Calculated properties

We ran r2SCAN molecular dynamics on the recoil ejection of B from the surface of freestanding monolayer h-BN (kick 25° from the outward normal at a random open azimuth to the B atom, which has 3 B-N bonds to the surface and is outermost, 4.06 nm² cell at 0 K, one trajectory after a recoil of 21.0 eV) and found that its attractive force drawing B back to the surface after 3.34 fs is 7.40 eV/Å, its attractive force drawing B back to the surface after 6.62 fs is 7.95 eV/Å, its attractive force drawing B back to the surface after 10.61 fs is 6.98 eV/Å, its attractive force drawing B back to the surface after 15.41 fs is 3.33 eV/Å, its attractive force drawing B back to the surface after 20.91 fs is 3.05 eV/Å and its attractive force drawing B back to the surface after 28.61 fs is 2.25 eV/Å.